Computed values

[HSE06] CsSrBiBr6 [P312], (11-20) surface, 11.5 Å film: electron affinity = 3.52 eV
[BEEF-vdW] triclinic intermetallic BaSrCu [P1, triclinic]: calculated energy gap between occupied and unoccupied states = 0.000 eV
[HSE06] orthorhombic intermetallic NiCu5 [Amm2, orthorhombic]: calculated band-gap energy = 0.00 eV
[PBEsol] intermetallic TiCo2Al, (100)-oriented slab, slab thickness of about 9 Å, indexed in the ordered cell, Al atoms nearest the surface replaced with Ga: spin polarization near the Fermi level = -21.98 %, largest local magnetic moment (spin contribution) = 1.042 μ_B
[r2SCAN+D4] tetragonal lithium oxide Li2O [P42/mnm, tetragonal], (0 0 1)-oriented surface, slab thickness = 4.6 Å (remark: doubtful: it includes the strain energy of another functional's geometry): surface energy γ = 1.43 J/m^2
[HSE06] hexagonal intermetallic PdCu3 [P63/mmc, hexagonal], neutral missing Cu atom, 24-atom simulation cell, Pd-rich chemical potentials (remark: doubtful: it includes the strain energy of another functional's geometry): formation energy = 0.98 eV
[r2SCAN] rhombohedral Y8Sb3Te4S [R-3m, rhombohedral], W at the Sb position, 1 of 6 replaced: lattice parameter a = 8.605 angstrom, lattice parameter c = 21.45 angstrom, average bond length at the dopant site (6 nearest neighbors) = 2.765 angstrom, change in cell volume per atom = 0.271 %
[mTASK] intermetallic HfPd2In, (110)-oriented slab, ~10 Å thick, outermost In replaced by Mg: electron work function = 3.64 eV
[MACE-MPA-0 (machine-learned potential)] Fe3AlGe [R-3m]: atomic volume = 13.3 A^3/atom
[PBEsol] rhombohedral intermetallic CoNiCu2 [R3m, rhombohedral], (11-20)-oriented surface, slab thickness = 7.4 Å: mean NN distance = 2.383 angstrom, z_max − z_min of the slab's atomic positions = 6.155 angstrom, min. internuclear distance = 2.298 angstrom
[PBEsol] monoclinic tantalum molybdenum silicide TaMo2Si6 [C2/m, monoclinic], (1 0 0)-oriented surface, slab thickness = 5.9 Å: surface energy γ = 2.62 J/m^2
[HSE06] LaPd7 [Fm-3m], neutral La vacancy, 32-atom cell (remark: doubtful): density of states within about 0.4 eV of the Fermi energy = 0.756 states/eV per atom
[HSE06] Sr2HfS4 [Pbam], (100) surface, 7.3 Å film: calculated band-gap energy = 2.18 eV
[r2SCAN] Sr2InTaO6 [C2/m], neutral Li interstitial, 30-atom cell, from the pure elements: formation energy = 2.52 eV
[HSE06] In6NPAs4 [C2], neutral In vacancy (site 2 of 3), 36-atom cell: calculated energy gap between occupied and unoccupied states = 0.000 eV
[PET-OMat-S (machine-learned potential)] NdRh2P2 [P4/nmm], (100) surface, 4.1 Å film: surface energy γ = 1.09 J/m^2